With r2SCAN+rVV10, we obtain for PdGe<sub>2</sub>Te<sub>4</sub> (space group R-3m, No. 166) a perceptual lightness L* of 77, a redness (a*) of 5, a yellowness (b*) of -2 and a chroma C* of 5.
With DFT (r2SCAN), we obtain for La6RuRh2Pd (space group R3) a perceptual lightness L* of 76, a redness (a*) of 1, a yellowness (b*) of 1 and a chroma C* of 1.
Calculations on Ca2MgIn (space group Fm-3m) with DFT (r2SCAN) yield a perceptual lightness L* of 83, a redness (a*) of -3, a yellowness (b*) of -1 and a chroma C* of 3.
Calculations on Al<sub>2</sub>GaLa (space group Ama2, No. 40) with DFT (r2SCAN) yield a perceptual lightness L* of 83, a redness (a*) of 1, a yellowness (b*) of 2 and a chroma C* of 2.
Calculations on Mn2CrSi (space group Fm-3m) with DFT (r2SCAN) yield a perceptual lightness L* of 74, a redness (a*) of 6, a yellowness (b*) of 0.00 and a chroma C* of 6.
Calculations on Ni<sub>2</sub>MgCa<sub>2</sub> (space group Immm, No. 71) with DFT (r2SCAN) yield a perceptual lightness L* of 81, a redness (a*) of -1, a yellowness (b*) of 0.00 and a chroma C* of 1.
With DFT (r2SCAN), we obtain for ZnCo<sub>2</sub>C (space group R3m, No. 160) a perceptual lightness L* of 76, a redness (a*) of -2, a yellowness (b*) of 6 and a chroma C* of 6.
Calculations on Sn4Se3S2 (space group C2/m) with r2SCAN+rVV10 yield a perceptual lightness L* of 73, a redness (a*) of -4, a yellowness (b*) of -6 and a chroma C* of 8.
Calculations on ScGaSn (space group Cmcm) with DFT (r2SCAN) yield a perceptual lightness L* of 82, a redness (a*) of 1, a yellowness (b*) of 4 and a chroma C* of 4.
Calculations on Cd<sub>2</sub>Dy (space group P6/mmm, No. 191) with DFT (r2SCAN) yield a perceptual lightness L* of 75, a redness (a*) of 8, a yellowness (b*) of 6 and a chroma C* of 10.
With DFT (r2SCAN), we obtain for SnMnAu<sub>2</sub> (space group P4/mmm, No. 123) a perceptual lightness L* of 86, a redness (a*) of 2, a yellowness (b*) of 3 and a chroma C* of 3.
Calculations on RuV<sub>3</sub> (space group Immm, No. 71) with DFT (r2SCAN) yield a perceptual lightness L* of 82, a redness (a*) of 1, a yellowness (b*) of 1 and a chroma C* of 2.
Calculations on ordered Hf<sub>0.5</sub>Zr<sub>0.5</sub>Ga (space group Amm2, No. 38) with DFT (r2SCAN) yield a perceptual lightness L* of 71, a redness (a*) of 4, a yellowness (b*) of 4 and a chroma C* of 6.
With DFT (r2SCAN), we obtain for IrNb<sub>5</sub> (space group Cmmm, No. 65) a perceptual lightness L* of 86, a redness (a*) of -1, a yellowness (b*) of 8 and a chroma C* of 8.
Calculations on InAg<sub>2</sub>SrGe (space group Imm2, No. 44) with DFT (r2SCAN) yield a perceptual lightness L* of 76, a redness (a*) of -3, a yellowness (b*) of -8 and a chroma C* of 8.
Calculations on SnFe<sub>4</sub>V (space group F-43m, No. 216) with DFT (r2SCAN) yield a perceptual lightness L* of 80, a redness (a*) of 2, a yellowness (b*) of 1 and a chroma C* of 2.
With DFT (r2SCAN), we obtain for ZnCuIrTi (space group I-4m2, No. 119) a perceptual lightness L* of 80, a redness (a*) of -1, a yellowness (b*) of 5 and a chroma C* of 5.
With DFT (r2SCAN), we obtain for Zn<sub>3</sub>Ag<sub>4</sub>Mg<sub>2</sub> (space group C2/m, No. 12) a perceptual lightness L* of 83, a redness (a*) of 8, a yellowness (b*) of -3 and a chroma C* of 8.
With DFT (r2SCAN), we obtain for AgMg<sub>3</sub>Sr<sub>2</sub> (space group R-3m, No. 166) a perceptual lightness L* of 91, a redness (a*) of -4, a yellowness (b*) of 9 and a chroma C* of 10.
Calculations on GaZn<sub>2</sub>Sc<sub>3</sub> (space group P4/mmm, No. 123) with DFT (r2SCAN) yield a perceptual lightness L* of 78, a redness (a*) of 1, a yellowness (b*) of 5 and a chroma C* of 5.
With DFT (r2SCAN), we obtain for OsTiP (space group P-62m, No. 189) a perceptual lightness L* of 77, a redness (a*) of 0.00, a yellowness (b*) of -1 and a chroma C* of 1.
Calculations on Al<sub>2</sub>Ag<sub>3</sub>Y (space group Cmcm, No. 63) with DFT (r2SCAN) yield a perceptual lightness L* of 79, a redness (a*) of 0.00, a yellowness (b*) of 2 and a chroma C* of 2.
Calculations on Pt<sub>2</sub>NiO<sub>6</sub> (space group P-31m, No. 162) with r2SCAN+U yield a perceptual lightness L* of 54, a redness (a*) of -3, a yellowness (b*) of -9 and a chroma C* of 9.
Calculations on Ca2Au2ZnIn3 (space group Cm) with DFT (r2SCAN) yield a perceptual lightness L* of 80, a redness (a*) of 0.00, a yellowness (b*) of -4 and a chroma C* of 4.